{"formula": "Cs4BiTaCl12", "sg": "R-3m", "case": "+1% biaxial strain in the (0001) plane, other dimensions held", "xc": "PW91", "remark": "doubtful", "mean electron mass [m_e]": 5.08}
{"formula": "ordered SnS0.5Se1.5", "sg": "C2/m", "case": "+1% biaxial strain in the (100) plane", "xc": "PBEsol+D3", "remark": "doubtful", "mean electron mass [m_e]": 0.26}
{"formula": "MgHgCd3S5", "sg": "R3m", "xc": "LDA", "mean electron mass [m_e]": 0.08}
{"formula": "Hf2ZrSiO8", "sg": "Amm2", "case": "on the lattice of Hf2ZrTiO8", "xc": "PBEsol", "remark": "doubtful", "mean electron mass [m_e]": 1.17}
{"formula": "NaGaO2", "sg": "R-3m", "xc": "GLLB-SC", "mean electron mass [m_e]": 0.39}
{"formula": "Si2O3H2", "sg": "R-3", "xc": "rev-vdW-DF2", "mean electron mass [m_e]": 1.25}
{"formula": "ordered Ga0.75Al0.25P", "sg": "P3m1", "case": "-1% uniaxial strain along [0001]", "xc": "PBEsol", "remark": "doubtful", "mean electron mass [m_e]": 0.17}
{"formula": "RbLuTi2O6", "sg": "Amm2", "xc": "PBE", "remark": "doubtful", "mean electron mass [m_e]": 2.86}